DFT results

Task: estimate the HSE06 result for TiWSe4 in P2/m, no. 10.
Answer: mean density of states in a window of roughly ±0.2 eV centred on EF 0.390 states/eV per atom

Task: estimate the optPBE-vdW result for VS in Fm-3m (remark: not the ground state).
Answer: mean density of states in a window of roughly ±0.2 eV centred on EF 1.642 states/eV per atom, avg. Fermi velocity vF 1.395 10⁵ m/s, degree of spin polarisation around EF 87.76 % and largest atomic spin magnetic moment 2.504 μ_B